According to EAM (force field), tetragonal ZrPd4Au4 in I4/mmm, no. 139 has a lowest optical phonon at the zone centre (negative if imaginary) of 60.93 cm⁻¹. At the PBEsol+SOC level, MnSn4 in Fmmm shows a density of states within about 0.4 eV of the Fermi level of 0.591 states/eV per atom, a largest spin moment on one atom of 2.462 μB and a largest orbital moment on one atom, in size of 0.070 μB. At the LAK level, Ag2MnTeO6 in R3 shows a largest spin moment on one atom of 2.929 μB. At the DFT (r2SCAN) level, orthorhombic bismuth selenide (-1.5% uniaxial strain along [010]) shows a longest distance from Se to its first shell of neighbours of 3.204 Å and a mean transverse strain of 0.610 %.